Simulation summary

* reaction cyclo[CH2CH2CH2CHCH]* → cyclo[CH2CH2CHCHCH]* + H* on Al-terminated γ-TiAl(110): optB88-vdW//rev-vdW-DF2 (remark: the same calculation in rev-vdW-DF2 missed its lab check) E_TS − E_IS, with the adsorbed reactant as initial state 1.19 eV, E_TS relative to the gas-phase reactant 0.59 eV
* TiBr* dissociation to Ti* and Br* on the Al-terminated Al3Ti(110) surface: optB88-vdW//rev-vdW-DF2 (remark: the same calculation in rev-vdW-DF2 missed its lab check; the program warned about an electronic state; the saddle has no imaginary mode on a rigid slab) E_TS − E_IS, with the adsorbed reactant as initial state 1.22 eV
* the reaction MoOF* → MoF* + O* on Mo(111): optB88-vdW//rev-vdW-DF2 (remark: the same calculation in rev-vdW-DF2 missed its lab check) E_TS − E_IS, with the adsorbed reactant as initial state 0.80 eV
* HCN* ⟶ CN* + H* at the Si-terminated (011) facet of RhSi (MnP structure type, lattice constants b < a < c): optB88-vdW//rev-vdW-DF2 (remark: the same calculation in rev-vdW-DF2 missed its lab check) E_TS − E_IS, with the adsorbed reactant as initial state 0.99 eV, E_TS relative to the gas-phase reactant -0.01 eV
* the reaction Rh(cyclo[CCHCHCHCH])(CO)2* → Rh(CO)2* + cyclo[CCHCHCHCH]* on Rh(211): optB88-vdW//rev-vdW-DF2 (remark: the same calculation in rev-vdW-DF2 missed its lab check; the saddle has no imaginary mode on a rigid slab; the barrier may be too low, as DFT didn't follow the whole path) E_TS − E_IS, with the adsorbed reactant as initial state 0.78 eV
* bond scission of adsorbed CHCHO that gives C2H2* and O* on iridium (211): rev-vdW-DF2 (remark: this method missed its lab check) E_TS − E_IS, with the adsorbed reactant as initial state 0.95 eV
* elementary step Ru(CH3C(CH2)CC(CH2)CH3)(ads) → Ru(ads) + CH3C(CH2)CC(CH2)CH3(ads) on the Ru(10-11) surface: rev-vdW-DF2 (remark: this method missed its lab check; only an estimate, as no saddle converged) E_TS − E_IS, with the adsorbed reactant as initial state 0.63 eV
* *AlF → *Al + *F on the mixed Al/Co-terminated CoAl(110) surface: RPBE//rev-vdW-DF2 E_TS − E_IS, with the adsorbed reactant as initial state 1.70 eV, E_TS relative to the gas-phase reactant -0.85 eV
* reaction Ti(CH3CH(CH3)O)(CH3C(CH3)O)* → Ti(CH3CH(CH3)O)* + CH3C(CH3)O* on Si-terminated C54-TiSi2(111): RPBE//rev-vdW-DF2 (remark: the barrier may be too low, as DFT didn't follow the whole path) E_TS − E_IS, with the adsorbed reactant as initial state 0.79 eV
* bond scission of adsorbed WOBr that gives WBr* and O* on tungsten (110): optB88-vdW//rev-vdW-DF2 (remark: the same calculation in rev-vdW-DF2 missed its lab check; further bonds break past the saddle) E_TS − E_IS, with the adsorbed reactant as initial state 1.08 eV
* SiCl2CH3* dissociation to CH3* + SiCl2* on Mo3Si(110)-Si: r²SCAN+rVV10//rev-vdW-DF2 (remark: the same calculation in rev-vdW-DF2 missed its lab check) E_TS − E_IS, with the adsorbed reactant as initial state 1.11 eV
* bond scission of adsorbed CNHC that gives CNC* and H* on nickel (111): r²SCAN+rVV10//rev-vdW-DF2 (remark: the same calculation in rev-vdW-DF2 missed its lab check) E_TS − E_IS, with the adsorbed reactant as initial state 1.34 eV
* splitting of SiF3CH3* into CH3* + SiF3* on the mixed nickel/silicon-terminated NiSi(111) surface: rev-vdW-DF2 (remark: this method missed its lab check) E_TS − E_IS, with the adsorbed reactant as initial state 1.57 eV, E_TS relative to the gas-phase reactant 1.26 eV
* surface reaction CH3CHCH2_ads → CH2CHCH2_ads + H_ads on RhAl(110), Al/Rh termination: r²SCAN+rVV10//rev-vdW-DF2 (remark: the same calculation in rev-vdW-DF2 missed its lab check) E_TS − E_IS, with the adsorbed reactant as initial state 0.64 eV, E_TS relative to the gas-phase reactant -0.56 eV
* decomposition of *H2 to 2 *H over tetragonal MoSi2(112) with silicon termination: RPBE//rev-vdW-DF2 E_TS − E_IS, with the adsorbed reactant as initial state 0.78 eV, E_TS relative to the gas-phase reactant 0.80 eV
* the reaction Si2* → 2 Si* on Al/Sc-terminated Al3Sc(111): RPBE//rev-vdW-DF2 (remark: the saddle has no imaginary mode on a rigid slab; the barrier may be too low, as DFT didn't follow the whole path) E_TS − E_IS, with the adsorbed reactant as initial state 0.05 eV
* the reaction CNC(CH2)NC* → CH2CNC* + CN* on Co/Si-terminated CoSi(100): rev-vdW-DF2 (remark: this method missed its lab check) E_TS − E_IS, with the adsorbed reactant as initial state 1.08 eV
* the reaction CH3NCH(O)O* → CH3N* + HCOO* on Cu(111): optB88-vdW//rev-vdW-DF2 (remark: the same calculation in rev-vdW-DF2 missed its lab check) E_TS − E_IS, with the adsorbed reactant as initial state 0.40 eV
* CHCHN* → C2H2* + N* on the Si-terminated NiSi2(111) surface: optB88-vdW//rev-vdW-DF2 (remark: the same calculation in rev-vdW-DF2 missed its lab check; the surface itself rearranges) E_TS − E_IS, with the adsorbed reactant as initial state 1.86 eV
* Al(CH3)2Cl2* dissociation to Al(CH3)Cl2* + CH3* on Al3Ta(110)-Al: optB88-vdW//rev-vdW-DF2 (remark: the same calculation in rev-vdW-DF2 missed its lab check; a lower path, on which other bonds change too, may exist) E_TS − E_IS, with the adsorbed reactant as initial state 1.10 eV
* the reaction CH3CH(CH3)NCCH3* → CH3C(CH3)NCCH3* + H* on Si-terminated CoSi2(111): RPBE//rev-vdW-DF2 E_TS − E_IS, with the adsorbed reactant as initial state 1.42 eV
* reaction Ir(Me-amd)(CO)2* → Ir(CH3NC(CH3)NCH2)(CO)2* + H* on Al/Ir-terminated IrAl(110), Me-amd: N,N'-dimethylacetamidinate: optB88-vdW//rev-vdW-DF2 (remark: the same calculation in rev-vdW-DF2 missed its lab check) E_TS − E_IS, with the adsorbed reactant as initial state 0.80 eV, E_TS relative to the gas-phase reactant -2.25 eV
* reaction Ta((CH3)3CN)(N(CH3)2)3(NH2)* → Ta((CH3)3CN)(N(CH3)2)3(NH)* + H* on N-terminated ε-TaN(10-11): r²SCAN+rVV10//rev-vdW-DF2 (remark: the same calculation in rev-vdW-DF2 missed its lab check) E_TS − E_IS, with the adsorbed reactant as initial state 0.81 eV
* IrCl2(ads) → IrCl(ads) + Cl(ads) on Si-terminated IrSi(011) (axes b < a < c): r²SCAN+rVV10//rev-vdW-DF2 (remark: the same calculation in rev-vdW-DF2 missed its lab check; the saddle has no imaginary mode on a rigid slab) E_TS − E_IS, with the adsorbed reactant as initial state 0.09 eV
* CH3CHCH2* → CH3CHCH* + H* on Ru/Si-terminated RuSi(110) with the CsCl structure: r²SCAN+rVV10//rev-vdW-DF2 (remark: the same calculation in rev-vdW-DF2 missed its lab check) E_TS − E_IS, with the adsorbed reactant as initial state 0.88 eV, E_TS relative to the gas-phase reactant -0.15 eV
* SiCl2CH3* dissociation to CH3* + SiCl2* on TaSi2(10-12)-Si: optB88-vdW//rev-vdW-DF2 (remark: the same calculation in rev-vdW-DF2 missed its lab check) E_TS − E_IS, with the adsorbed reactant as initial state 0.88 eV
* the reaction SiCl* → Cl* + Si* on Si-terminated Mo5Si3(110): r²SCAN+rVV10//rev-vdW-DF2 (remark: the same calculation in rev-vdW-DF2 missed its lab check; the saddle is mainly another motion than the bond's breaking) E_TS − E_IS, with the adsorbed reactant as initial state 1.09 eV
* surface reaction CH2_ads → CH_ads + H_ads on HfN(100), Hf/N termination: rev-vdW-DF2 (remark: this method missed its lab check; the program warned about an electronic state) E_TS − E_IS, with the adsorbed reactant as initial state 1.59 eV
* the reaction Ni(iPr-amd)* → Ni* + iPr-amd* on Al/Ni-terminated NiAl(110), iPr-amd: N,N'-diisopropylacetamidinate: optB88-vdW//rev-vdW-DF2 (remark: the same calculation in rev-vdW-DF2 missed its lab check) E_TS − E_IS, with the adsorbed reactant as initial state 0.96 eV
* reaction Mo(CH3C(CH2)(CH3)N)((CH3)3CN)* → Mo((CH3)3CN)* + CH3C(CH2)(CH3)N* on Mo/N-terminated β-Mo2N(001): r²SCAN+rVV10//rev-vdW-DF2 (remark: the same calculation in rev-vdW-DF2 missed its lab check; the program warned about an electronic state) E_TS − E_IS, with the adsorbed reactant as initial state 1.64 eV
* CH2NH dissociation into CH2 and NH on the Si-terminated (011) surface of PtSi (lattice axes b < a < c): rev-vdW-DF2 (remark: this method missed its lab check) E_TS − E_IS, with the adsorbed reactant as initial state 1.76 eV, E_TS relative to the gas-phase reactant -0.25 eV
* SiHF* -> SiH* + F* on δ-Ni2Si(100) with Ni termination, in the b < a < c setting: r²SCAN+rVV10//rev-vdW-DF2 (remark: the same calculation in rev-vdW-DF2 missed its lab check) E_TS − E_IS, with the adsorbed reactant as initial state 1.45 eV